BaLu2Te4 [Pnma, #62]; r2SCAN+rVV10 (remark: without LO-TO splitting); ω_max(Γ) 162 cm^-1
Na2Pt(OH)6 [P-3]; r2SCAN+rVV10 (remark: without LO-TO splitting); ω_max(Γ) 3540 cm^-1
BiScIn2O6 [R3, #146]; r2SCAN meta-GGA (remark: without LO-TO splitting); ω_max(Γ) 596 cm^-1
IrSF [R3m]; r2SCAN+rVV10 (remark: without LO-TO splitting); ω_max(Γ) 474 cm^-1
selenate jarosite RbFe3(SeO4)2(OH)6; r2SCAN+U (remark: without LO-TO splitting); ω_max(Γ) 3604 cm^-1
TiNiSi-type LaPtSn; r2SCAN meta-GGA (remark: without LO-TO splitting); ω_max(Γ) 174 cm^-1
GaZrMoO6 [P42nm, #102]; r2SCAN+U (remark: without LO-TO splitting); ω_max(Γ) 818 cm^-1
Pt2Ge3 [Pnma, #62]; r2SCAN meta-GGA (remark: has imaginary modes; without LO-TO splitting); ω_max(Γ) 256 cm^-1
Na2PdO3 [C2/m, #12]; r2SCAN meta-GGA (remark: without LO-TO splitting); ω_max(Γ) 554 cm^-1
Ag2GaAlSe4 [I-4, #82]; r2SCAN+rVV10 (remark: without LO-TO splitting); ω_max(Γ) 355 cm^-1
Sn4GeSe5 [I4]; r2SCAN+rVV10 (remark: has imaginary modes; without LO-TO splitting); ω_max(Γ) 159 cm^-1
CaCuRhF6 [P42nm, #102]; r2SCAN meta-GGA (remark: without LO-TO splitting); ω_max(Γ) 525 cm^-1
BaYBSe4 [P21/m, #11]; r2SCAN+rVV10 (remark: has imaginary modes; without LO-TO splitting); ω_max(Γ) 573 cm^-1
Bi2FeAlO6 [R3]; r2SCAN+U (remark: without LO-TO splitting); ω_max(Γ) 707 cm^-1
pyrochlore Ho2Sn2O7; r2SCAN meta-GGA (remark: without LO-TO splitting); ω_max(Γ) 754 cm^-1
Ni2FeGeO6 [P1]; r2SCAN+U (remark: without LO-TO splitting); ω_max(Γ) 707 cm^-1
Tl2Mn2O7 [Fd-3m]; r2SCAN+U (remark: without LO-TO splitting); ω_max(Γ) 701 cm^-1
CsSm2CuSe4 [Cmcm]; r2SCAN+rVV10 (remark: without LO-TO splitting); ω_max(Γ) 205 cm^-1
VCoAs [Pnma]; PBEsol+U (remark: without LO-TO splitting); ω_max(Γ) 316 cm^-1
thiospinel ZnCo2S4; r2SCAN meta-GGA (remark: without LO-TO splitting); ω_max(Γ) 419 cm^-1
Na8HfSb4 [Fd-3m]; r2SCAN+rVV10 (remark: without LO-TO splitting); ω_max(Γ) 214 cm^-1
CaYCuTe2S [Cmcm]; r2SCAN meta-GGA (remark: without LO-TO splitting); ω_max(Γ) 267 cm^-1
ZnBe2Te3 [Cc, #9]; r2SCAN meta-GGA (remark: without LO-TO splitting); ω_max(Γ) 469 cm^-1
LuMoO4 [C2/c, #15]; PBEsol+U (remark: without LO-TO splitting); ω_max(Γ) 795 cm^-1